First-principles data

compound & symmetry & system & method & remark & result \\
\hline
alpha-quartz SiO$_{2}$ & - & Pt$_{\mathrm{Si}}$ defect, charge +1, spin 1/2, about C2 symmetry, nucleus: O with 2 Si at 1.60 to 1.61 Å, 4.27 Å from the atom with the most spin, mean of 2 alike & r2SCAN on HSE06 geometries & the ground state is unsure & quadrupolar coupling constant χ of oxygen-17 -4.78 MHz; integrated spin magnetization in the atom's Voronoi volume 0.018 electrons \\
alpha-Al2O3 & R-3c & interstitial Cu, charge 0, spin 1/2, about C1 symmetry, nucleus: O with 4 Al at 1.84 to 2.10 Å and 1 Cu at 2.35 Å, 2.1 Å from the atom with the most spin & HSE & this charge is never the stable one; the sign means little, as η is near 1 & quadrupolar coupling constant χ of oxygen-17 2.53 MHz; η 0.93 \\
monoclinic HfO$_{2}$ & P2$_{1}$/c, No. 14 & N$_{\mathrm{i}}$–H$_{\mathrm{i}}$, charge -1, spin 1/2, about C1 symmetry, nucleus: O with 1 N at 2.06 Å, 3 Hf at 2.09 to 2.15 Å and 1 H at 2.26 Å, 2.06 Å from the atom with the most spin & r2SCAN on HSE06 geometries & this charge is never the stable one & quadrupolar coupling constant χ of oxygen-17 -2.90 MHz; integrated spin magnetization in the atom's Voronoi volume 0.328 electrons \\
monoclinic InGaZnO$_{4}$ & P2/m, No. 10 & F$_{\mathrm{i}}$–Si$_{\mathrm{Ga}}$, Ga and Zn ordered in rows, charge +1, spin 1/2, about C1 symmetry, nucleus: O with 1 Ga at 1.82 Å and 1 Zn at 2.00 Å, with the most spin & r2SCAN on HSE06 geometries & a lower, rearranged state exists & quadrupolar coupling constant χ of oxygen-17 -8.47 MHz; integrated spin magnetization in the atom's Voronoi volume 0.570 electrons \\
wurtzite ZnO & - & V$_{\mathrm{O}}$–Cu$_{\mathrm{Zn}}$, charge +2, spin 1/2, about Cs symmetry, nucleus: O with 4 Zn at 1.97 to 1.98 Å, 5.07 Å from the atom with the most spin & r2SCAN on HSE06 geometries & - & quadrupolar coupling constant χ of oxygen-17 -0.64 MHz; integrated spin magnetization in the atom's Voronoi volume 0.008 electrons \\
baddeleyite (ZrO$_{2}$) & - & Sb$_{\mathrm{Zr}}$ defect, charge 0, spin 1/2, about C1 symmetry, nucleus: O with 3 Zr at 2.11 to 2.22 Å, 2.55 Å from the atom with the most spin & PBEsol on HSE06 geometries & this charge is never the stable one; the sign means little, as η is near 1 & quadrupolar coupling constant χ of oxygen-17 0.48 MHz \\